DFT results

hexagonal MoTaS4 [#187], neutral V_Mo, 24 atoms/cell by LDA → density of states within about 0.4 eV of the Fermi level 0.689 states/eV per atom
HfMg [P-6m2], (11-20) surface, 4.6 Å film by PBE → surface energy 1.29 J/m2
monoclinic In3Sc4N7 [#12], O_N (site 3 of 4), on 1 of 14 sublattice sites by PBE → substitution energy -2.42 eV
monoclinic Al2ScN3 [#9] by PBE → electron effective mass 0.89 m_e
2H-barium manganite [#194], (11-20) face, t_film = 8.6 Å by PBE (remark: not the ground state) → work function 4.53 eV
monoclinic In2Cu [#12], (010) face, t_film = 5.3 Å by PBE (remark: doubtful) → density of states within about 0.2 eV of the Fermi level 0.498 states/eV per atom
Ge4SSe3 [Pm], neutral Ge vacancy (site 4 of 4), 32-atom cell, from the pure elements by PET-OMat-S (machine-learned potential) (remark: doubtful: it includes the strain energy of another functional's geometry) → formation energy 1.14 eV
NbMoS3Se [P3m1] by LDA → density of states within about 0.4 eV of the Fermi level 0.381 states/eV per atom
trigonal Sn2MgBr6 [#162], neutral V_Br, 27-atom supercell, elemental reference states by PBE (remark: doubtful: it includes the strain energy of another functional's geometry) → formation energy 2.07 eV
tetragonal HgCd2Te3 [#119], (100) face, t_film = 9.4 Å by PBE → electron affinity 4.17 eV
Sn3GeSi8 [P1] by PET-OMat-S (machine-learned potential) → formation energy 0.09 eV/atom
wurtz-stannite SnCdLi2S4, Cl_S (site 2 of 3), on 1 of 16 sublattice sites by PBE → net spin moment of the cell 1 μB, largest spin moment on one atom 0.189 μB